Simulation summary

2H-MoSe₂ [P6₃/mmc], Zn_Mo center / HSE / nearest-neighbour Zn–Se distance, charge state 0 2.57 Å / magnitude of the Zn displacement from its lattice site for defect charge 0 0.21 Å / nearest-neighbour Zn–Se distance, charge state -1 2.56 Å / magnitude of the Zn displacement from its lattice site for defect charge -1 0.09 Å / nearest-neighbour Zn–Se distance, charge state -2 2.56 Å / magnitude of the Zn displacement from its lattice site for defect charge -2 0.08 Å
monoclinic As₂Se₃ [P2₁/c], Zn_As center, 4e site, 3-fold Se coordination, ⟨d⟩ = 2.42 Å / r²SCAN+rVV10 / nearest-neighbour Zn–Se distance, charge state +3 2.46 Å / magnitude of the Zn displacement from its lattice site for defect charge +3 2.34 Å / nearest-neighbour Zn–Se distance, charge state +1 2.38 Å / magnitude of the Zn displacement from its lattice site for defect charge +1 1.25 Å / nearest-neighbour Zn–Se distance, charge state -1 2.40 Å / magnitude of the Zn displacement from its lattice site for defect charge -1 0.57 Å
gamma-InSe [R3m], Znᵢ center / HSE / nearest-neighbour Zn–Se distance, charge state +2 2.39 Å / nearest-neighbour Zn–Se distance, charge state +1 2.68 Å / nearest-neighbour Zn–Se distance, charge state 0 2.63 Å
cristobalite-like GeSe₂ [I4̄2d], Zn_Ge center / HSE / nearest-neighbour Zn–Se distance, charge state 0 2.30 Å / magnitude of the Zn displacement from its lattice site for defect charge 0 1.09 Å / nearest-neighbour Zn–Se distance, charge state -2 2.44 Å / magnitude of the Zn displacement from its lattice site for defect charge -2 0.01 Å
2H-WSe₂ [P6₃/mmc], Zn_W center / DD-RSH-CAM / nearest-neighbour Zn–Se distance, charge state +1 2.54 Å / magnitude of the Zn displacement from its lattice site for defect charge +1 0.25 Å / nearest-neighbour Zn–Se distance, charge state 0 2.58 Å / magnitude of the Zn displacement from its lattice site for defect charge 0 0.14 Å / nearest-neighbour Zn–Se distance, charge state -1 2.56 Å / magnitude of the Zn displacement from its lattice site for defect charge -1 0.12 Å